{"formula": "CdMg3ZnS2Te3", "sg": "Cm", "xc": "DFT (PBEsol)", "volume per atom [Å3/atom]": 27.8}